r2SCAN run on trigonal Cu3O (space group P-31m, trigonal) finished: formation enthalpy = -0.27 eV per atom
rVV10 run on ZrVI6 (space group P-31m) (remark: not the ground state) finished: formation enthalpy = -1.13 eV per atom
r2SCAN+rVV10 run on ZnPb2I6 (space group C2/m) finished: formation enthalpy = -0.92 eV per atom
PBEsol run on monoclinic gallium sesquioxide finished: formation enthalpy = -1.93 eV per atom; vs measured: formation enthalpy = -1089.1 kJ/mol (monoclinic, 298 K)
PBEsol run on La2AsTe (space group P4/mmm) finished: formation enthalpy = -1.57 eV per atom
r2SCAN run on monoclinic Cs2HgPbS4 (space group C2, monoclinic) finished: formation enthalpy = -0.78 eV per atom
PBEsol+SOC run on tetragonal CaTiPt2Al (space group I-4m2, tetragonal) (remark: doubtful: it includes the strain energy of another functional's geometry) finished: formation enthalpy = -0.89 eV per atom
r2SCAN+rVV10+SOC run on rhombohedral BaMgTl2Cl6 (space group R-3, rhombohedral) finished: formation enthalpy = -1.97 eV per atom
PBEsol run on trigonal YHfZr (space group P3m1, trigonal) finished: formation enthalpy = 0.14 eV per atom
PBEsol run on HfZrGe2 (space group P4/mmm) finished: formation enthalpy = -0.73 eV per atom
MACE-MPA-0 (machine-learned potential) run on tetragonal BeAg2SiO4 (space group I-4, tetragonal) finished: formation enthalpy = -1.87 eV per atom
PET-OMat-S (machine-learned potential) run on La4Se3S3 (space group Pmc21) finished: formation enthalpy = -2.12 eV per atom
MS0 run on trigonal Pb3Hg2ZnS6 (space group P3m1, trigonal) finished: formation enthalpy = -0.30 eV per atom
PET-OMAD-S (machine-learned potential) run on orthorhombic Ti4Pt4Sn3Si (space group Amm2, orthorhombic) finished: formation enthalpy = -0.88 eV per atom
rev-vdW-DF2 run on monoclinic Cu2Al2Se3S (space group C2, monoclinic) (remark: doubtful: it includes the strain energy of another functional's geometry) finished: formation enthalpy = -0.71 eV per atom
HSE06 run on trigonal Pb2MgS2Se (space group P-3m1, trigonal) finished: formation enthalpy = -0.84 eV per atom
r2SCAN run on orthorhombic Hf4N4SO (space group Cmmm, orthorhombic) finished: formation enthalpy = -2.05 eV per atom
SG4 run on HfPS (space group P4/nmm) finished: formation enthalpy = -1.29 eV per atom
RPA@r2SCAN run on CuAu-ordered copper thiogallate finished: formation enthalpy = -0.81 eV per atom
HSE06 run on rhombohedral MgCN2 (magnesium carbodiimide) (space group R-3m, rhombohedral) finished: formation enthalpy = -0.64 eV per atom; vs measured: formation enthalpy = -61 kcal/mol, or -0.661 eV/atom (298 K)
HSE06 run on hexagonal Ta2N (tantalum heminitride) (space group P6_3/mmc, hexagonal) finished: formation enthalpy = -0.76 eV per atom; vs measured: Ta2N (phase not stated): formation enthalpy = -65 kcal/mol (298 K)
r2SCAN run on tetragonal Ge2Si (space group I4/mcm, tetragonal) finished: formation enthalpy = 0.61 eV per atom
BEEF-vdW run on cubic MgYAu4 (space group F-43m, cubic) finished: formation enthalpy = -0.44 eV per atom
LDA run on rhombohedral Ta2NiAl3 (space group R-3m, rhombohedral) finished: formation enthalpy = -0.47 eV per atom